Within ωB97X-D3(BJ), the reactant complex of the gas-phase ligand exchange Ni(acac)2 + AlH(CH3)2 → NiH(acac) + Al(acac)(CH3)2 (triplet; acac: acetylacetonate) is found to have a bond length d_Ni–C of the additional bond between the two reacting species of 2.34 angstrom, a Ni-C Mayer bond order (extra bond between the reactants) of 0.33, an overall charge on the first reactant's atoms by Hirshfeld (stockholder) partitioning of 0.20 e and a total spin population on the atoms of the first reactant of 1.95.